Computed values

* Ge-I, substitutional Cu dopant, at the measured lattice, charge 0, spin 1/2, about Cs symmetry, nucleus: Ge with 4 Ge at 2.45 to 2.46 Å, 3.99 Å from the atom with the most spin, mean of 2 alike: hybrid DFT (HSE06) (remark: probably depends on the cell's size; sensitive to the k-mesh) net spin on the atom (in its Voronoi cell) 0.040 electrons, net s spin on the atom (in its PAW sphere) 0.002 electrons, net p spin on the atom (in its PAW sphere) 0.021 electrons, net d spin on the atom (in its PAW sphere) 0.002 electrons
* reaction AlH(N(CH3)2)* → AlH* + N(CH3)2* on Al/Cu-terminated η2-CuAl(001) (axes b < c < a): harmonic transition-state theory on RPBE//rev-vdW-DF2 log10 of the forward rate constant in s⁻¹ (200 °C) 3.2, log10 of the forward rate constant in s⁻¹ (300 °C) 4.9, log10 of the forward rate constant in s⁻¹ (400 °C) 6.0, log10 of the backward rate constant in s⁻¹ (300 °C, per site at unit coverages) 7.3
* bare beta-Ga2O3(010), ligand transfer O* + TiF4 → O-TiF3* + F*, which hands F to a top Ga atom (originally bonded to 3 O), surface area of 1.37 nm² per cell: HSE06-D3(BJ)//r²SCAN+rVV10 (remark: not checked against measurements; a higher saddle may lie on the way; the saddle may be that of another motion; the surface is metastable, as it has a lower form) activation barrier (from the adsorbed state) 0.00 eV, transition-state energy (relative to the separated reactants) -2.99 eV, reverse barrier 0.11 eV
* reaction Ru(Me-amd)2(CO)2* → Ru(Me-amd)(CO)2* + Me-amd* on Ru(10-15) precovered with 5.9 NH per nm², 1.69 nm² cell, Me-amd: N,N'-dimethylacetamidinate: harmonic transition-state theory on optB88-vdW//rev-vdW-DF2 (remark: the same calculation in rev-vdW-DF2 missed its lab check on clean surfaces' barriers; the layer rearranges into a higher form than its reference, and a lower one may exist; the search may have missed a lower arrangement of the layer; may be too fast, as any rise to the separated fragments isn't counted) log10 of the forward rate constant in s⁻¹ (200 °C) 10.5, log10 of the forward rate constant in s⁻¹ (300 °C) 10.9, log10 of the forward rate constant in s⁻¹ (400 °C) 11.2, log10 of the reaction probability per collision from the gas (300 °C, if the layer doesn't block it) 0.0
* CdTe (space group F-43m), Al on Cd's site at the Te core of the 30° Shockley partial, Burgers vector 1/6⟨112⟩, line along ⟨110⟩, glide plane (111), lowest core structure found, one defect per 18.5 Å of line: DFT (r2SCAN) (remark: this method missed its lab check in Si; includes the potential of a charged line, which depends on the cell) binding energy to the dislocation (positive if they attract, Fermi level 0.51 eV above the valence band) 0.51 eV, binding energy to the dislocation (positive if they attract, Fermi level 1.12 eV above the valence band) 0.51 eV
* monoclinic HfO2 (space group P21/c), defect pair of Hf-site Zr and Hf-site Zr, charge 0, atom: Zr with 7 O at 2.05 to 2.26 Å, part of the defect: r²SCAN ΔSCF (remark: such values missed their lab check, which had only other elements) core-level Zr 3d binding-energy shift (relative to Zr on Hf's site at charge 0) 0.01 eV, initial-state part of the Zr 3d shift (relative to Zr on Hf's site at charge 0) 0.00 eV, final-state (screening) part of the Zr 3d shift (relative to Zr on Hf's site at charge 0) 0.01 eV
* AlN(0001) carrying 3 F per 4 outermost Al, recoil ejection of AlF from the surface, kick along the outward surface normal applied to AlF as a unit, bridging ligands included, 3 Al-N, 1 Al-F and 1 F-Al surface bonds, Al 1.69 Å beneath the topmost atom, 1.00 nm² supercell, T = 0 K: HSE06 on r²SCAN geometries (remark: not checked against measurements) frozen-atom removal energy (to take neutral AlF far away with every atom frozen) 11.74 eV
* zinc-blende GaP, P-site Te, charge +1, atom: P with 4 Ga at 2.33 to 2.37 Å, 3.9 Å from the defect: PBEsol ΔSCF on r²SCAN geometries (remark: such values missed their lab check, which had only other elements; one k-point can split like atoms by about 0.3 eV) core-level P 2p binding-energy shift (relative to the perfect crystal) 0.32 eV
* zircon-type HfSiO4, defect pair of O-site N and Hf-site Ti, most stable geometry for each charge state: DD-r²SCAN (remark: the supercell may bias an open shell's anisotropy; not checked against measurements) lowest principal value of the elastic dipole (positive if it expands the crystal) (charge 0) -9.5 eV, middle principal value of the elastic dipole (positive if it expands the crystal) (charge 0) -6.6 eV, highest principal value of the elastic dipole (positive if it expands the crystal) (charge 0) -3.5 eV
* non-centrosymmetric orthorhombic Pca21 HfO2 with Se on 1.56% of the anion positions, Hf32O63Se supercell, zero stress: r²SCAN+rVV10 (remark: not checked against measurements) Hill bulk modulus 221 GPa, Hill shear modulus 115 GPa
* α-quartz SiO2 (space group P3221), Al on Si's site next to interstitial Na, charge -1, spin 1/2, about C1 symmetry, nucleus: O with 2 Si at 1.60 to 1.61 Å, 3.83 Å from the atom with the most spin: r²SCAN on HSE06 geometries (remark: this charge is never the stable one) quadrupole coupling eQVzz/h of ¹⁷O -5.14 MHz, net spin on the atom (in its Voronoi cell) 0.028 electrons
* baddeleyite (ZrO2), defect pair of O-site F and Zr-site Sc, charge +1, spin 1/2, on the O site with 3 Zr at a mean 2.09 Å, about C1 symmetry, nucleus: F with 2 Zr at 2.18 to 2.29 Å and 1 Sc at 2.19 Å, part of the defect, 2.79 Å from the atom with the most spin: hybrid DFT (HSE06) (remark: in a test radical the isotropic part was over 25% off the all-electron value) isotropic ¹⁹F hyperfine coupling a 13.8 MHz, axial ¹⁹F hyperfine coupling b (A∥ = a + 2b) 14.8 MHz
* h-BN, defect pair of B-site Al and a B antisite on the N site, at the measured lattice, charge -1, spin 1/2, about Cs symmetry, nucleus: B with 3 B at 1.62 to 1.82 Å and 1 Al at 1.91 Å, part of the defect and with the most spin: r²SCAN on HSE06 geometries quadrupole coupling eQVzz/h of ¹¹B 2.59 MHz, net spin on the atom (in its Voronoi cell) 0.516 electrons
* single Cu adatom on monolayer WS2 under 1.5% of biaxial tension: r²SCAN+rVV10 distance to the nearest S atom (at the easiest hop's saddle) 2.25 Å, height above the clean surface's outermost atom (at the easiest hop's saddle) 1.57 Å, Bader charge (at the easiest hop's saddle) 0.31 e, magnitude of its Hirshfeld spin moment (at the easiest hop's saddle) 0.42 μB
* zinc-blende InP (space group F-43m), In-site Re, charge 0, atom: P with 1 Re at 2.30 Å and 3 In at 2.61 Å, 2.3 Å from the defect: DFT (r2SCAN) Bader charge of P (ground state) -0.68 e, change in the Bader charge of P (from the perfect crystal) 0.14 e
* zinc-blende ZnSe, Zn-site Sc, most stable geometry for each charge state: DD-r²SCAN (remark: not checked against measurements) isotropic principal value of the elastic dipole (positive if it expands the crystal) (charge +1, Fermi level at the valence band top) 6.1 eV
* β-Si3N4(0001) with 6.0 NH2 and 6.0 NH per nm², O atom (in C4H10O2Sb; bonded to C and Sb; one of 2 alike) of the adsorbed product of the step N-H* + Sb(OEt)3 → N-Sb(OEt)2* + EtOH, coverage 0.67 per nm²: r²SCAN ΔSCF on r²SCAN+rVV10 geometries (remark: not checked against measurements; the product may have lower forms) initial-state part of the O 1s shift (relative to O bonded to C and Sb in gaseous Sb(OEt)3) -0.64 eV
* amorphous In-Ga-Zn oxide (In:Ga:Zn = 2:1:1), O atom (bonded to 2 In, 1 Ga and 1 Zn at 1.87 to 2.36 Å), defect-free, quenched sample 8: r²SCAN with semicore states (remark: such values missed their lab check; a learned potential made the glass) quadrupole coupling C_Q of ¹⁷O -2.42 MHz
* SiO2/Si0.5Ge0.5(001) strained to Si, Si dangling bond (backed by two Si and one Ge, a model of the Pb1 centre) near the interface, 1.0 Å into the Si0.5Ge0.5 from interface 1, total charge 0, reaction: Si• + HCl → Si-Cl + H: DFT (r2SCAN) (remark: one path at one site in one model; a route with other bond changes is lower; not checked against measurements) energy of the transition state relative to the neutral dangling bond alone and HCl in the gas 1.59 eV
* hexagonal La2O3, La-site Sc, charge -1, spin 1/2, about Cs symmetry, nucleus: La with 7 O at 2.32 to 2.75 Å, 3.98 Å from the atom with the most spin, mean of 2 alike: r²SCAN on HSE06 geometries (remark: hardly checked against measurements for such a metal; the cell is far too small for this state; the orbital term is left out, and may be large; the isotropic part lacks core polarization) isotropic ¹³⁹La hyperfine coupling a 15.9 MHz, axial ¹³⁹La hyperfine coupling b (A∥ = a + 2b) -0.35 MHz
* regular Si-N bond close to the interface between nitrided SiO2 and polar-face 4H-SiC, 1.6 Å into the amorphous SiO2 from interface 1, the Si face, (0001), of 4H-SiC against nitrided SiO2, total charge 0, reaction: Si-N + H2 → Si-H + H-N: r²SCAN+rVV10 (remark: one path at one site in one model; may include a change elsewhere in the stack; not checked against measurements) forward barrier 2.22 eV, reverse barrier 1.33 eV, reaction energy (final less initial state) 0.89 eV
* bixbyite In2O3, Ni in an interstitial position, q = +2, 2 unpaired spins: hybrid DFT (HSE06) on-site force constant of Ni (softest direction) 11.3 eV/Å², on-site force constant of Ni (intermediate direction) 11.3 eV/Å², on-site force constant of Ni (stiffest direction) 11.7 eV/Å²
* adsorbate-free AlAs(001)-c(4×4)β, reaction H2S(g) → SH* + H* (dissociative adsorption) at the two atoms of one dimer (bare As and bare As), central dimer of the block, 1.28 nm² supercell: HSE06-D3(BJ)//r²SCAN+rVV10 (remark: its k-points omit Γ, so the gap may be too wide) calculated gap of the thin slab with its surface states (before the step) 1.63 eV, highest occupied level of the slab (before the step, relative to vacuum) -5.55 eV, lowest unoccupied level of the slab (before the step, relative to vacuum) -3.92 eV, calculated gap of the thin slab with its surface states (at the transition state) 1.44 eV, calculated gap of the thin slab with its surface states (with the products adsorbed) 1.23 eV
* post-reaction complex of the gas-phase protolysis Hf(CH3O)3F + HF → Hf(CH3O)2F2 + CH3OH, in the singlet electronic state: ωB97X-D3(BJ) Hf-O distance (bond that the reaction breaks) 2.34 Å, Hf-O Mayer bond order (bond that the reaction breaks) 0.29, H-F distance (bond that the reaction breaks) 2.46 Å, H-F Mayer bond order (bond that the reaction breaks) 0.00, Hf-F distance (bond that the reaction forms) 1.96 Å, Hf-F Mayer bond order (bond that the reaction forms) 0.86
* H2O2-induced oxidation in water of the Zn–S linkage in a Zn(OH)(H2O)2–SH cluster representing ZnS, explicit solvation by 3 extra waters, 1 molar etchant, oxidation in more than one elementary step: ωB97M-V/SMD//B3LYP-D4 (remark: this method missed its lab check; includes the metal's uptake of water; the metal may hold too few waters) Gibbs energy of the reactant complex relative to the separated reactants (25 °C) -3.8 kJ/mol, Gibbs energy of the first transition state relative to the separated reactants (Zn-O forms and H transfer, 25 °C) 26.9 kJ/mol, Gibbs energy of the intermediate relative to the separated reactants (with the bond whole and a new group other than water on the metal, 25 °C) 0.3 kJ/mol, Gibbs energy of the product complex relative to the separated reactants (25 °C) -163.5 kJ/mol
* a-GaZnO (Ga:Zn = 2:1), Ga atom (bonded to 5 O; 3.17 Å from the defect) at interstitial H (charge -1; as H on metal; nearest metals Ga at 1.5 Å, Zn at 2.2 Å, Ga at 2.7 Å, Ga at 3.2 Å and Zn at 3.7 Å): HSE06 on r²SCAN geometries (remark: such values missed their lab check; a learned potential made the glass; usually not the lowest form at this charge) quadrupole coupling C_Q of ⁷¹Ga -15.0 MHz
* polar orthorhombic (space group No. 29) ZrO2 with Ca on 3.12% of cation sites, compensating V_O on 1.56% and uncompensated V_O on 3.12% of O sites, zero stress, single Zr31CaO61 SQS, homogeneous polarization switching via Pbcm, O ions crossing the cation planes: DFT (r2SCAN) (remark: not checked against measurements) switching barrier 139.4 meV per formula unit, energy of the reversed state relative to the start, with the dopants left in place 12.4 meV per formula unit, spontaneous polarization (half the charge switched along c) 66.7 μC/cm²
* cuprite Cu2O, H in an interstitial position, charge +1, Cs symmetry, local vibrational mode: the highest of 6 found about its light atoms, mainly a stretch of O-H: DFT (r2SCAN) (remark: the structure may be metastable in r2SCAN) share of the mode's kinetic energy (on the defect's H) 0.94, share of the mode's kinetic energy (on an O 0.98 Å from the defect's H) 0.06, angle of the motion from a ⟨111⟩ direction (for the defect's H) 5 degrees
* clean Ir(111), reaction O2 → O* + O* (dissociative adsorption), A = 1.02 nm² per surface cell: rev-vdW-DF2//r²SCAN+rVV10 (remark: r2SCAN+rVV10 missed its lab check on barriers; its electronic state is in doubt) reverse barrier 1.20 eV
* gas-phase dissociative ionization e⁻ + GeCl2(OEt) → GeCl(OEt) + Cl⁺ + 2 e⁻: CCSD(T)//ωB97X-D3(BJ) (remark: not checked against measurements) thermochemical threshold energy at 0 K 14.68 eV
* a single Cu adatom at an A step (with a square microfacet) of Hf(0001): RPBE (remark: the same calculation in r2SCAN+rVV10 missed its lab check on barriers; the program warned about an electronic state; the slab's magnetism may be an artefact) hopping barrier along the step's foot 0.371 eV
* pristine α-Al2O3(0001), band of the symmetric C-H stretch of CH3 bonded to Si (2 modes per cell) at the reacting site after the step SiMe3Cl → SiMe3* + Cl*, in-plane cell area of 1.4 nm²: rev-vdW-DF2 (remark: such values missed their lab check in r2SCAN+rVV10; other bonds also changed, which the equation doesn't show; the product may have lower forms) harmonic wavenumber (intensity-weighted mean) 2934 cm-1